Computed values

Task: estimate the r2SCAN result for the (0001) surface of Ti6Ga2C in P-3m1.
Answer: surface formation energy 1.91 J/m²

Task: estimate the r2SCAN result for the (131) surface of HfTi3Si2 in Fmm2.
Answer: surface formation energy 2.26 J/m²

Q: What does r2SCAN give for the (001) surface of FeB-type lanthanum monosilicide in Pnma?
A: The surface formation energy is 0.93 J/m².

Task: estimate the r2SCAN+rVV10 result for the (001) surface of Ag2HgSnTe3S in Cm (remark: may be polar).
Answer: surface formation energy 0.65 J/m²

Task: estimate the r2SCAN+U+rVV10 result for the (111) surface of ZnMoO4 in P2/c.
Answer: surface formation energy 0.84 J/m²

Task: estimate the r2SCAN+rVV10 result for the (100) surface of Ta6Mo in C2/m.
Answer: surface formation energy 3.11 J/m²

Q: What does r2SCAN give for the (10-11) surface of Ba3Au2 in R-3?
A: The surface formation energy is 0.38 J/m².

Q: What does r2SCAN give for the (100) surface of rock-salt erbium bismuthide?
A: The surface formation energy is 0.56 J/m².

Task: estimate the LDA result for the (310) surface of Nb3Te in Pm-3n.
Answer: surface formation energy 2.19 J/m²

Q: What does r2SCAN give for the (130) surface of Ti2ZnGa3 in Cmmm?
A: The surface formation energy is 1.69 J/m².

Q: What does r2SCAN give for the (001) surface of BaYCuTe3 in Cmcm?
A: The surface formation energy is 0.45 J/m².

Task: estimate the r2SCAN+D4 result for the (0001) surface of telluronevskite (Bi3TeSe2).
Answer: surface formation energy 0.12 J/m²

Q: What does r2SCAN+U give for the (010) surface of Ca3Fe4V6O24 in P-1?
A: The surface formation energy is 0.56 J/m².

Task: estimate the r2SCAN result for the (111) surface of In8SnSi7O28 in Cm.
Answer: surface formation energy 1.06 J/m²

Q: What does r2SCAN give for the (310) surface of AgZnGaTe3 in C222_1?
A: The surface formation energy is 0.29 J/m².

Q: What does r2SCAN give for the (012) surface of Ni2V4O9 in P-1?
A: The surface formation energy is 1.21 J/m².